First-principles data

Calculations on interstitial H near the interface of Al2O3 on Al0.25Ga0.75N(0001) (5.0 Å into the Al0.25Ga0.75N from interface 2, the N face, (000-1), of Al0.25Ga0.75N against Al2O3, bonded to 1 Ga + 1 N at charge +1, bonded to 1 Al + 2 Ga at charge -1) with r2SCAN (remark: one site in one model; a metastable level in HSE06; the same calculation in HSE06 missed its lab check) yield an ε(0/-1) − E_VBM, Al0.25Ga0.75N of 1.53 eV.
Calculations on the reaction Ru(cymene)(chd) → C16H21Ru* + H* (by C-H scission; Ru(cymene)(chd) = (1,3-cyclohexadiene)(p-cymene)ruthenium) at a full inhibitor layer of bis(dimethylamino)dimethylsilane (bound by SiMe2(NMe2)2 → SiC6H17N2* + ½ H2; 1.9 per nm²), less one molecule per cell, on bare Ru(0001) surface (1.57 nm² cell, gas at 10 Pa) with transition-state theory on r²SCAN+rVV10 (remark: not checked against measurements; from a constrained structure, not a true saddle; the top may be a constrained point on the way into the layer; with estimated vibrations) yield an Arrhenius activation energy of the surface reaction starting from the adsorbed state at 250 °C of 0.96 eV, a log10 of the frequency factor for reaction of the adsorbed molecule in s⁻¹ at 250 °C of 13.0, a log10 of the rate constant from the adsorbed state in s⁻¹ at 250 °C of 3.8 and a lg of the reactive collision probability at the surface at 250 °C of -2.4.